DFT results

Task: estimate the rigid-ion Morse (force field) result for magnesium zirconium titanium oxide (Mg4ZrTi3O12) (P-1, No. 2) (remark: doubtful: the cell and its end members may not have kept one structure).
Answer: energy of mixing ΔE_mix (reference states: MgTiO3 and MgZrO3, both in space group Pnma) 5.330 meV per atom